First-principles data

| formula | space group | system | functional | remark | result |
|---|---|---|---|---|---|
| Zn₃S₂Se | Cmc2₁ | (110) surface, 11.3 Å film | vdW-DF2 | - | conduction band minimum below the vacuum level 4.25 eV |
| WMoRu₄Ir₂ | Amm2 | neutral Ru vacancy (site 2 of 3), 32-atom cell | hybrid DFT (HSE06) | - | density of states within about 0.4 eV of the Fermi energy 0.454 states/eV per atom |
| PdCr₂Te₄ | I4₁/amd | Ni at the Cr position, 1 in 8 | hybrid DFT (HSE06) | - | density of states within about 0.4 eV of the Fermi energy 0.340 states/eV per atom; spin polarization near EF -13.05 %; total spin magnetic moment of the cell 19.99 μB; highest spin magnetic moment among all atomic sites 3.347 μB |
| Ga₃Al₂P₃Sb₂ | Imm2 | (100) surface, 8.1 Å film | r2SCAN+SOC | doubtful: it includes the strain energy of another functional's geometry | surface energy γ 0.72 J/m2 |
| LiVTiSe₄ | Cm | (010) surface, 3.5 Å film | DFT (LDA) | doubtful | electron work function 5.24 eV |
| NaTePO₅ | P-1 | S at the O position (site 5 of 5), 1 in 20 | hybrid DFT (HSE06) | - | unit-cell parameter a 5.889 Å; lattice parameter b 6.744 Å; cell length c 6.983 Å; ⟨dNN⟩ at the dopant site 2.025 Å; relative variation of the volume per atom 5.281 % |
| ZrGe₂N₄ | R3m | Sb at the Ge position (3-fold site), 1 in 8 | DFT (r2SCAN) | - | ΔE_sub 1.55 eV |
| SrTiPt₂Al | I-4m2 | Sn at the Al position, 1 in 5 | OFR2 | doubtful: it includes the strain energy of another functional's geometry | ΔE_sub 0.54 eV |